{"compound": "Pd7SnBi2P2", "space_group": "I4/mmm", "method": "DFT (r2SCAN)", "second-order elastic constant C11 [GPa]": 160, "second-order elastic constant C12 [GPa]": 115, "second-order elastic constant C13 [GPa]": 82.2, "second-order elastic constant C33 [GPa]": 177, "second-order elastic constant C44 [GPa]": 28.1, "second-order elastic constant C66 [GPa]": 68.4}
{"compound": "NiRh5In6", "space_group": "P2/m", "method": "DFT (r2SCAN)", "density of electronic states at εF [per eV per atom]": 0.35}